Simulation summary

compound; method; remark; radius of the largest interstitial hole, to the nearest nucleus [Å]
[11̄0] asymmetric tilt grain boundary Σ11 (995)//(3̄ 3̄ 13) of fcc aluminum; r²SCAN; a lower structure may exist; 2.23